Calculated properties

According to r²SCAN, Mg5InGa6Al3Te20 (space group C2) has a density of 4.72 g/cm^3, an energy relative to the most stable decomposition products of 1 meV/atom and a cohesive energy (E_coh) of 3.04 eV per atom. According to r²SCAN, stannite Cu2HgSnTe4 has a density of 6.56 g/cm^3, an energy relative to the most stable decomposition products of 0 meV/atom, a cohesive energy (E_coh) of 2.76 eV per atom and a density of states at the Fermi level of 0.03 per eV per atom. In the lab, it shows a density of 6.76 g/cm³ (stannite, 300 K, X-ray). At the r²SCAN level, cobalt copper germanide (Co3CuGe4) (space group R3) shows a density of 8.81 g/cm^3, an energy relative to the most stable decomposition products of 171 meV/atom, a cohesive energy (E_coh) of 4.11 eV per atom and a density of states at the Fermi level of 0.42 per eV per atom. At the r²SCAN level, hafnium tantalum nitride (Hf9Ta7N24) (space group Pm) shows a density of 12.64 g/cm^3, an energy relative to the most stable decomposition products of 116 meV/atom, a cohesive energy (E_coh) of 7.16 eV per atom and a density of states at the Fermi level of 0.12 per eV per atom. According to r²SCAN, intermetallic CuGaAl (space group R-3m) has a density of 5.66 g/cm^3, a cohesive energy (E_coh) of 3.60 eV per atom and a density of states at the Fermi level of 0.265 per eV per atom. According to r2SCAN+rVV10, Zn4GeTe5 (space group I-4) has a density of 5.41 g/cm^3, an energy relative to the most stable decomposition products of 105 meV/atom and a cohesive energy (E_coh) of 2.67 eV per atom. According to r²SCAN, intermetallic Cs2Pt3 (space group R-3m) has a density of 8.26 g/cm^3, a cohesive energy (E_coh) of 3.77 eV per atom and a density of states at the Fermi level of 0.643 per eV per atom. At the r²SCAN level, intermetallic ZrZn3 (space group Pm-3m) shows a density of 7.27 g/cm^3, a cohesive energy (E_coh) of 2.81 eV per atom and a density of states at the Fermi level of 0.623 per eV per atom. According to r²SCAN, niobium nickel thallium antimonide (Nb2Ni8TlSb2) (space group I4/mmm) has a density of 8.83 g/cm^3, a cohesive energy (E_coh) of 4.60 eV per atom and a density of states at the Fermi level of 0.471 per eV per atom. At the r²SCAN level, BaYHO2 (space group Imma) shows a density of 5.21 g/cm^3, an energy relative to the most stable decomposition products of 71 meV/atom and a cohesive energy (E_coh) of 5.46 eV per atom. At the r2SCAN+rVV10 level, GaCH3Te (space group P3m1) shows a density of 3.72 g/cm^3, an energy relative to the most stable decomposition products of 63 meV/atom and a cohesive energy (E_coh) of 3.60 eV per atom. At the r²SCAN level, Te20O41 (space group P1) shows a density of 5.48 g/cm^3, an energy relative to the most stable decomposition products of 39 meV/atom and a cohesive energy (E_coh) of 3.67 eV per atom. According to r²SCAN, TlCrGeSeS3 (space group P21/m) has a density of 5.17 g/cm^3, an energy relative to the most stable decomposition products of 80 meV/atom and a cohesive energy (E_coh) of 3.56 eV per atom. At the r2SCAN+rVV10 level, tin niobium sulfide (SnNbS2) (space group P63/mmc) shows a density of 5.50 g/cm^3, an energy relative to the most stable decomposition products of -20 meV/atom, a cohesive energy (E_coh) of 5.11 eV per atom and a density of states at the Fermi level of 0.27 per eV per atom. As measured, it has a density of 5.51 g/cm³ (X-ray density, X-ray powder diffraction). At the r²SCAN level, HfZrNi2 (space group Pmc21) shows a density of 9.86 g/cm^3, an energy relative to the most stable decomposition products of 14 meV/atom, a cohesive energy (E_coh) of 5.80 eV per atom and a density of states at the Fermi level of 0.59 per eV per atom. According to r²SCAN, Dy15SbO24 (space group R3) has a density of 8.18 g/cm^3 and an energy relative to the most stable decomposition products of 37 meV/atom.